Calculated properties

According to rev-vdW-DF2, Re₃NbS₂Se₆ (P-6m2) has a net magnetic moment of 0.05 μB/atom.
At the r2SCAN level, ThNF (R-3m) shows a mean electron effective mass of 1.22 m_e.
At the r2SCAN level, Ru2AgNiAl4 (P4mm) shows a density of states within about 0.2 eV of the Fermi level of 0.439 states/eV per atom.
According to HSE06, Hg₃Ni₆V₂Ta (Cmmm) has a formation energy of -0.01 eV/atom.